Calculated properties

## BaMgAgGa (R3m), neutral Ag vacancy, 32-atom cell
DFT (PBEsol) results
electronic DOS in a window of about ±0.4 eV centered on the Fermi energy: 0.649 states/eV per atom

## Ag2 Bi1 F8 Sr1 (P-1), neutral V_F (next to 1 Ag), 36-atom cell
DFT (PBEsol) results
electronic DOS in a window of about ±0.4 eV centered on the Fermi energy: 0.505 states/eV per atom

## Ni3Cu (P4/mmm), Fe substituting for Cu, 1 in 8
DFT (PBEsol) results
electronic DOS in a window of about ±0.4 eV centered on the Fermi energy: 1.248 states/eV per atom
spin polarisation in the vicinity of the Fermi level: -55.98 %
net spin magnetic moment per cell: 16.14 Bohr magnetons
maximum spin magnetic moment on a single atom: 2.813 Bohr magnetons

## Cu11 Sb3 (Pm)
HSE06 hybrid DFT results
electronic DOS in a window of about ±0.4 eV centered on the Fermi energy: 0.180 states/eV per atom

## In4 Pd1 Zn1 (P4/mmm), Tl_In, 1 in 16
HSE06 hybrid DFT results
electronic DOS in a window of about ±0.4 eV centered on the Fermi energy: 0.288 states/eV per atom

## Sn3 Ti5 (P6₃/mcm), Bi_Ti (8-fold site), 1 in 20
r²SCAN+rVV10+SOC results
electronic DOS in a window of about ±0.4 eV centered on the Fermi energy: 0.856 states/eV per atom

## In1 V2 (I4/mmm)
DFT (PBEsol) results
electronic DOS in a window of about ±0.4 eV centered on the Fermi energy: 0.875 states/eV per atom
modulus of rigidity (Hill average): 90.76 GPa
E_VRH: 225.9 GPa
C11: 246.6 GPa
C12: 120.1 GPa
C13: 94.90 GPa

## S6 Sn2 Ti1 (P-31m), Sb_Sn, 25% Sb
LDA+SOC results
electronic DOS in a window of about ±0.4 eV centered on the Fermi energy: 0.266 states/eV per atom

## ordered InP₀.₅Sb₀.₅ (P-1)
HSEsol results
electronic DOS in a window of about ±0.4 eV centered on the Fermi energy: 0.254 states/eV per atom

## Hf2 N6 Nb1 Sc3 (C2/m)
DFT (PBEsol) results
electronic DOS in a window of about ±0.4 eV centered on the Fermi energy: 0.289 states/eV per atom
modulus of rigidity (Hill average): 177.2 GPa
E_VRH: 431.0 GPa
ν_VRH: 0.216
vL (polycrystal): 7.648 km/s
isotropic aggregate VS: 4.601 km/s

## Mg2 Pd3 Zr3 (P6₃/mcm)
SG4 results
electronic DOS in a window of about ±0.4 eV centered on the Fermi energy: 0.811 states/eV per atom

## Al6 Mn1 (Cmcm), Si_Al (site 2 of 3), 4.17% Si
mBEEF results
electronic DOS in a window of about ±0.4 eV centered on the Fermi energy: 0.291 states/eV per atom

## Co1 In3 Pd12 (P4/mmm), neutral V_Pd (site 5 of 5), 32-atom cell
DFT (PBEsol) results
electronic DOS in a window of about ±0.4 eV centered on the Fermi energy: 0.889 states/eV per atom
spin polarisation in the vicinity of the Fermi level: -21.20 %
net spin magnetic moment per cell: 5.959 Bohr magnetons
maximum spin magnetic moment on a single atom: 2.076 Bohr magnetons

## Ge2 Hf3 (P4/mbm), W_Ge, 1 in 12
rev-vdW-DF2 results
electronic DOS in a window of about ±0.4 eV centered on the Fermi energy: 0.625 states/eV per atom

## Ag2PdCd (P4/mmm)
OFR2 results
electronic DOS in a window of about ±0.4 eV centered on the Fermi energy: 0.274 states/eV per atom

## ordered IrGa₀.₇₅Al₀.₂₅ (P4/mmm), neutral Hᵢ, 32-atom cell
r²SCAN+SOC results
electronic DOS in a window of about ±0.4 eV centered on the Fermi energy: 0.282 states/eV per atom